Calculated properties

An O atom (bonded to 1 In and 2 Ga at 1.85 to 2.17 Å) in indium gallium oxide (amorphous, 1 In per 1 Ga) (melt-quench model no. 6, without defects) was studied in HSE06 on r²SCAN geometries (remark: such values missed their lab check; a learned potential made the glass), where its quadrupole coupling C_Q of ¹⁷O equals 4.05 MHz.

diffusion of the pair of substitutional Sb and a vacancy on Si sites along the (131) twin boundary in C54 TiSi2 (axes ordered a < b < c) was studied in DFT-r2SCAN (remark: not checked against measurements), where its segregation energy from the same defect in bulk TiSi2 (negative if bound) equals -1.35 eV.

Within r²SCAN-D4/SMD//B3LYP-D4 with no outer waters and a literature proton hydration energy, the dissociation of [Ru(C2H4NO2)(H2O)4]⁺ into [Ru(C2H4NO2)(OH)(H2O)3] and H⁺ in aqueous solution (ligand, in any protonation state: glycinate) (remark: the same calculation in ωB97M-V/SMD missed its lab check; the method's mean absolute error on like measurements is 4.0 log units) is found to have a pKa at 25 °C of 11.1.

the reaction Ta(CH3C(CH2)(CH3)N)(N(CH3)2)3* → Ta(N(CH3)2)3* + CH3C(CH2)(CH3)N* on N-terminated ε-TaN(10-11) was studied in r²SCAN+rVV10//rev-vdW-DF2 (remark: the same calculation in rev-vdW-DF2 missed its lab check), where its activation barrier from the adsorbed reactant equals 1.61 eV.

Within ωB97M-V//ωB97X-D3(BJ), the gas-phase dissociative electron attachment e⁻ + Y(NH2)(OEt)2 → Y(OEt)2 + NH2⁻ (remark: not checked against measurements) is found to have a thermochemical threshold energy at 0 K of 3.43 eV.

Within r²SCAN+rVV10, the band of the C-H stretch of CH2 bonded to C and N (the higher in wavenumber of 2 such; one mode per cell) at the reacting site after the step O-H* + SiMe3(NEt2) → O-SiMe2(NEt2)* + CH4 on α-cristobalite SiO2(101) surface with 4.9 single silanol groups per nm² (cell covering 1.6 square nanometres) (remark: the product may have lower forms) is found to have a mean length of the stretching bonds of 1.094 Å and a Cartesian force constant between the bond's two atoms (along the bond) of 29.8 eV/Å².

Within B3LYP-D4/C-PCM with 12 explicit outer waters, the [In(C3H4N2)2(OH)(H2O)3]²⁺ complex in water (octahedral, singlet, ligand bound by 2 ring N, protonated at ring N ×2; ligand, in any protonation state: imidazole) (remark: a structure keeps a stray imaginary mode) is found to have a mean bond length from In to the ligand's ring N of 2.213 Å, a mean bond length from In to hydroxide of 2.129 Å, a mean bond length from In to water of 2.251 Å, a number of hydrogen bonds donated to the outer waters of 8 and a number of hydrogen bonds accepted from the outer waters of 2.

Within ωB97X-D3(BJ), TiH3F + H2 → TiH4 + HF (gas-phase protonolysis) is found to have a Ti-F distance (reacting bond in the first reactant) of 1.74 Å, a Ti-F Mayer bond order (reacting bond in the first reactant) of 1.00, a Hirshfeld charge on the Ti in the first reactant of 0.62 e, a H-H distance (reacting bond in the second reactant) of 0.76 Å and a H-H Mayer bond order (reacting bond in the second reactant) of 1.00.

The v_P–C_P center in cubic indium phosphide (No. 216) (global-minimum configuration found for each charge state) was studied in DFT-HSE06, where its relaxation volume (charge 0) equals -30.2 Å³, its slope of the formation energy with tensile biaxial strain in the (001) plane (charge 0, minimum over orientations) equals 85 meV/%, its slope of the formation energy with tensile biaxial strain in the (001) plane (charge 0, maximum over orientations) equals 166 meV/%, its slope of the formation energy with tensile strain under uniaxial stress along [110] (charge 0, minimum over orientations) equals 26 meV/% and its slope of the formation energy with tensile strain under uniaxial stress along [110] (charge 0, maximum over orientations) equals 126 meV/%.

the reaction Rh(CH2CHCH2)(CO)* → Rh(CH2CHCH2)* + CO* on Si-terminated MnP-type RhSi(011) (axes b < a < c) precovered with 6.3 Cl per nm² (1.58 nm² of surface per periodic cell) was studied in optB88-vdW//rev-vdW-DF2 (remark: the same calculation in rev-vdW-DF2 missed its lab check on clean surfaces' barriers; the barrier may be far too high, as the path may not begin at the reactant's lowest pose; it binds differently on the clean surface; the clean surface's value is doubtful), where its energy of the transition state less that on the clean surface, both relative to the gas equals 0.04 eV.

Si at the grain boundary of a Σ5 (001) twist bicrystal of fcc Al (solute coverage 1.25 atoms/nm²) was studied in DFT-PBEsol (remark: the same calculation in r2SCAN missed its lab check), where its segregation energy from its most stable site in bulk Al (negative if bound) (most stable site) equals -0.20 eV.

Within BEEF-vdW on rev-vdW-DF2 geometries, an ordered monolayer of the sulfonic acid C10H5F17O3S (R-SO3H → RSO3* + H*, R = 1H,1H,2H,2H-perfluorodecyl, H* on a surface anion) on bare rutile GeO2(110) (2.24 molecules per nm², 2 per cell) (remark: this kind of calculation missed its lab check; sensitive to the slab's thickness; such changes were mostly too negative) is found to have a change in work function on coating (the step in the vacuum level, with no band bending) of -0.84 eV.